First-principles data

## Ga-Zn-O in the amorphous phase (Ga:Zn at. ratio 1:2), Zn atom (neighbours O at 1.93, 2.00 and 2.01 Å; H at 1.65 Å; nearest metal Zn at 2.66 Å; 1.65 Å from the defect) at an O vacancy holding one H (charge -1; as H on metal; the missing O was bonded to 2 Ga and 1 Zn; nearest metals Ga at 1.6 Å, Ga at 1.7 Å, Zn at 2.1 Å, Zn at 2.6 Å and Zn at 3.5 Å)
LAK ΔSCF on r2SCAN geometries results
remark: not checked against measurements; a learned potential made the glass; metals trap two of the electrons, and in HSE06 such forms are almost never as stable as charge +1; without the cell's charged background, about 0.2 eV higher per unit of positive charge
core-electron binding energy shift ΔCEBE of Zn 2p from the Zn mean in the defect-free film: -0.31 eV

## gas-phase reaction Hf(SiH3)(OMe)3 → Hf(OMe)3 + SiH3
a collision-limit estimate on ωB97M(2)//PBE0-D3(BJ) results
remark: not checked against measurements
log₁₀ of the upper-bound high-pressure-limit rate coefficient in s⁻¹ at 200 °C: -11.3
log₁₀ of the upper-bound high-pressure-limit rate coefficient in s⁻¹ at 300 °C: -5.9
log₁₀ of the upper-bound high-pressure-limit rate coefficient in s⁻¹ at 400 °C: -2.1